formula; symmetry; method; result
Sr2MgPt2Al; Ibam, orthorhombic; r²SCAN; "elastic tensor component C44 28.0 GPa; elastic tensor component C55 29.5 GPa; elastic tensor component C66 29.6 GPa"
KFeAs2O7; P-1; r2SCAN+U; "elastic tensor component C44 27.1 GPa; elastic tensor component C55 44.7 GPa; elastic tensor component C66 29.2 GPa; elastic tensor component C14 4.5 GPa; elastic tensor component C15 -4.0 GPa; elastic tensor component C16 1.1 GPa"
Sr3Ni4Al2; C2/m, monoclinic; r²SCAN; "elastic tensor component C11 83.7 GPa; elastic tensor component C12 27.6 GPa; elastic tensor component C13 28.6 GPa; elastic tensor component C22 110 GPa; elastic tensor component C23 33.0 GPa; elastic tensor component C33 65.3 GPa"
Sr2Rh2P; C2/c, monoclinic; r²SCAN; "elastic tensor component C11 86.8 GPa; elastic tensor component C12 44.3 GPa; elastic tensor component C13 60.3 GPa; elastic tensor component C22 83.8 GPa; elastic tensor component C23 41.4 GPa; elastic tensor component C33 127 GPa"
defect chalcopyrite CdGa2Se4; I-4; r2SCAN+rVV10; "elastic tensor component C11 59.2 GPa; elastic tensor component C12 26.6 GPa; elastic tensor component C13 35.3 GPa; elastic tensor component C33 57.6 GPa; elastic tensor component C44 32.6 GPa; elastic tensor component C66 27.1 GPa"
Sr5N2S2; C2/m, monoclinic; r2SCAN+rVV10; "elastic tensor component C11 91.8 GPa; elastic tensor component C12 41.4 GPa; elastic tensor component C13 30.7 GPa; elastic tensor component C22 94.0 GPa; elastic tensor component C23 50.2 GPa; elastic tensor component C33 70.9 GPa"
C16H18N2O; P-1, triclinic; r2SCAN+rVV10; "elastic tensor component C11 18.5 GPa; elastic tensor component C12 6.0 GPa; elastic tensor component C13 6.6 GPa; elastic tensor component C22 21.6 GPa; elastic tensor component C23 6.4 GPa; elastic tensor component C33 17.5 GPa"
MgAs2; P2_1/c, monoclinic; r2SCAN+rVV10; elastic tensor component C46 3.1 GPa